Pca2_1 HfO2 (010) slab in vacuum (6 cation layers), c-axis polarization, 2 HF added to each side of the slab, in-plane cell area 26 Å²; r²SCAN+rVV10 (remark: not checked against measurements); average nearest-neighbour bond length in cation plane 1 counted inwards from the surface (mean of upper and lower faces): 2.102 Å; average nearest-neighbour bond length in cation plane 2 counted inwards from the surface (mean of upper and lower faces): 2.132 Å; average nearest-neighbour bond length in cation plane 3 counted inwards from the surface (mean of upper and lower faces): 2.131 Å
substrate-free ZrO2 film 6 cation layers thick, cut parallel to the (100) plane of the monoclinic P21/c crystal, biaxial strain ε = +1.5%, bare surfaces; r²SCAN+rVV10 (remark: not checked against measurements); average nearest-neighbour bond length in cation plane 1 counted inwards from the surface (mean of upper and lower faces): 2.088 Å; average nearest-neighbour bond length in cation plane 2 counted inwards from the surface (mean of upper and lower faces): 2.148 Å; average nearest-neighbour bond length in cation plane 3 counted inwards from the surface (mean of upper and lower faces): 2.152 Å
unsupported 6-cation-layer Hf0.5Zr0.5O2 (110) slab cleaved from the tetragonal P42/nmc phase, indexed using lattice parameters 3.6, 3.6 and 5.2 Å, alternating planes of hafnium and zirconium, uptake of 2 HCl per 26 Å² cell on each face; r²SCAN+rVV10 (remark: not checked against measurements; it may have no barrier to the lower form; only metastable); average nearest-neighbour bond length in cation plane 1 counted inwards from the surface (mean of upper and lower faces): 2.197 Å; average nearest-neighbour bond length in cation plane 2 counted inwards from the surface (mean of upper and lower faces): 2.155 Å; average nearest-neighbour bond length in cation plane 3 counted inwards from the surface (mean of upper and lower faces): 2.148 Å